Computed values

SeSi5Zr4 in Cmcm, #63 by r2SCAN, from the Fermi surface → mean free-carrier plasma frequency ωpl 2.76 eV